Calculated properties

Formula	Space group	Case	Functional	Remark	Result	experimental value
Ag2CdGeS3Te	No. 8	-	HSE06 hybrid DFT	-	V/N 25.2 A^3/atom	-
SrMgSi	No. 62	+2% uniaxial strain along [100]	revM11	-	computed band gap 4.38 eV	-
PtCo3Al4	No. 123	-	r2SCAN meta-GGA	-	ΔE_f -0.66 eV/atom	-
sodium titanium disulfide	No. 164	at 5 GPa	r2SCAN meta-GGA	-	change in cell volume -6.276 %	-
InSb3Al4N8	No. 160	-	PET-OMat-S (machine-learned potential)	-	ΔE_f -0.32 eV/atom	-
Pt8Cu	I4/mmm	on the lattice of Rh8Cu	GGA-PBEsol	-	electronic density of states near the Fermi level (within about 0.2 eV) 1.084 states/eV per atom; G_Hill 129.4 GPa; Young's modulus (Voigt–Reuss–Hill average) 353.6 GPa; elastic tensor component C11 640.6 GPa; elastic tensor component C12 300.7 GPa; elastic tensor component C13 385.4 GPa	-
Pb4HgTe5	I4/mmm	-2% biaxial strain in the (001) plane	GGA-PBEsol	-	V/N 31.3 A^3/atom	-
ordered In0.625Ga0.25Al0.125N	No. 156	+1.12% shear strain between [1-100] and [11-20]	HSE06 hybrid DFT	-	computed minimum vertical band gap 1.254 eV; E_strained − E_unstrained 0.395 meV per atom; τ_shear 0.812 GPa	-
Mn3FeCo12	No. 229	on the lattice of Mn3FeIr12	N12	-	electronic density of states near the Fermi level (within about 0.4 eV) 1.612 states/eV per atom; spin polarization around the Fermi energy -59.85 %; largest on-site spin moment 3.330 Bohr magnetons	-
In5B3As5Sb3	No. 160	-	rMS-RPBEl	doubtful: it includes the strain energy of another functional's geometry	ΔE_f 0.34 eV/atom	-
antimony selenide bromide	No. 156	-	HSE06+D3	-	computed band gap 1.44 eV	SbSeBr (SbSI type, Pnma): band gap = 1.84 eV
Bi3InS6	No. 160	-	HSE06+D3	-	computed band gap 1.60 eV	-
ordered Ba0.5Sr0.5In	No. 160	-	WC	-	elastic Debye temperature θ_D 151.7 K	-
WMo2S2Se4	No. 156	-	rev-vdW-DF2	-	computed minimum vertical band gap 0.992 eV	-
vacancy-ordered double perovskite cesium chlorostannate	-	-	PET-OMat-S (machine-learned potential)	-	polycrystalline longitudinal sound velocity 2.095 km/s; v_t (polycrystal) 1.168 km/s; elastic Debye temperature θ_D 118.9 K	-
Ba2SrY3Ag3Sn3	No. 44	-2% biaxial strain in the (100) plane	HSE06 hybrid DFT	-	computed band gap 0.00 eV	-